Calculated properties

rhombohedral Cd5SSeTe3 (space group R3m, no. 160), -0.8% uniaxial strain along [0001]
functional: Stillinger-Weber (force field)
minimum optical phonon frequency ω_min at the Γ point (imaginary modes negative): 33.44 cm^-1

monoclinic Ga3AlN2Sb2 (space group Cm, no. 8)
functional: PET-OMAD-S (machine-learned potential)
minimum optical phonon frequency ω_min at the Γ point (imaginary modes negative): 51.88 cm^-1